First-principles data

r2SCAN with HSE06 band edges run on CaMgSe₂ in #166, point defect V_Mg, defect formation energy minimized over growth conditions finished: formation energy in the +2 charge state with the Fermi level at the valence band maximum = 1.72 eV, formation energy in the -1 charge state with the Fermi level at the valence band maximum = 2.80 eV, formation energy in the -2 charge state with the Fermi level at the valence band maximum = 3.37 eV
r2SCAN+rVV10 with HSE06 band edges run on Na2SiO2(OH)2·4H2O in P-1, interstitial Na, in the growth that favours it most (remark: further charges may be stable) finished: formation energy in the +1 charge state with the Fermi level at the valence band maximum = -2.44 eV
r2SCAN+rVV10 with HSE06 band edges run on LaYTe3 in Cmcm, interstitial Y, in the growth that favours it most (remark: further charges may be stable) finished: formation energy in the +3 charge state with the Fermi level at the valence band maximum = 0.15 eV, formation energy in the +2 charge state with the Fermi level at the valence band maximum = 0.52 eV, formation energy in the +1 charge state with the Fermi level at the valence band maximum = 1.00 eV, formation energy in the 0 charge state with the Fermi level at the valence band maximum = 1.55 eV
r2SCAN+rVV10 with HSE06 band edges run on ScSbTe₃ in #62, point defect Teᵢ, defect formation energy minimized over growth conditions (remark: further charges may be stable) finished: formation energy in the 0 charge state with the Fermi level at the valence band maximum = 1.91 eV, formation energy in the -1 charge state with the Fermi level at the valence band maximum = 2.80 eV, formation energy in the -2 charge state with the Fermi level at the valence band maximum = 3.52 eV
r2SCAN+rVV10 with HSE06 band edges run on Mo₂Se₃S in #156, point defect F_Se, 1a site at x = 0, y = 0, z = 0.62, growth conditions giving the lowest defect formation energy finished: formation energy in the +1 charge state with the Fermi level at the valence band maximum = 0.69 eV, formation energy in the 0 charge state with the Fermi level at the valence band maximum = 1.45 eV, formation energy in the -1 charge state with the Fermi level at the valence band maximum = 2.88 eV
r2SCAN with HSE06 band edges run on Cu₂GaAlSe₂S₂ in #5, point defect Hᵢ, defect formation energy minimized over growth conditions finished: formation energy in the +1 charge state with the Fermi level at the valence band maximum = 0.94 eV, formation energy in the 0 charge state with the Fermi level at the valence band maximum = 2.00 eV, formation energy in the -1 charge state with the Fermi level at the valence band maximum = 3.15 eV
r2SCAN+rVV10 with HSE06 band edges run on ZnInGeAs₃ in #8, point defect Co_Zn, defect formation energy minimized over growth conditions finished: formation energy in the +1 charge state with the Fermi level at the valence band maximum = 1.65 eV, formation energy in the 0 charge state with the Fermi level at the valence band maximum = 1.05 eV, formation energy in the -1 charge state with the Fermi level at the valence band maximum = 1.67 eV
r2SCAN+rVV10 with HSE06 band edges run on CdZn₂Te₃ in #9, vanadium dopant on a Zn site, 4a site at x = 0.0, y = 0.25, z = 0.5, growth conditions giving the lowest defect formation energy finished: formation energy in the +1 charge state with the Fermi level at the valence band maximum = 0.34 eV, formation energy in the 0 charge state with the Fermi level at the valence band maximum = 1.16 eV, formation energy in the -1 charge state with the Fermi level at the valence band maximum = 3.26 eV, formation energy in the -2 charge state with the Fermi level at the valence band maximum = 6.11 eV
r2SCAN with HSE06 band edges run on Bi6SeO12 in R-3, Cl on O's site, site 18f at 0.04 0.16 0.89, in equilibrium with the phases into which the crystal would decompose finished: formation energy in the +1 charge state with the Fermi level at the valence band maximum = 0.26 eV, formation energy in the -1 charge state with the Fermi level at the valence band maximum = 2.98 eV
r2SCAN+rVV10 with HSE06 band edges run on Al₂BiSb in #122, point defect Bi_Sb, defect formation energy minimized over growth conditions finished: formation energy in the 0 charge state with the Fermi level at the valence band maximum = 0.23 eV
r2SCAN with HSE06 band edges run on MgCdO₂ in #160, point defect F_O, 3a site at x = 0, y = 0, z = 0.89, growth conditions giving the lowest defect formation energy finished: formation energy in the +1 charge state with the Fermi level at the valence band maximum = -1.76 eV, formation energy in the 0 charge state with the Fermi level at the valence band maximum = 0.36 eV
r2SCAN+rVV10 with HSE06 band edges run on hafnium disulphide in #166, point defect Cl_S, growth environment most conducive to this defect, lattice site 6c (0, 0, 0.21) finished: formation energy in the +1 charge state with the Fermi level at the valence band maximum = -1.40 eV, formation energy in the 0 charge state with the Fermi level at the valence band maximum = 0.40 eV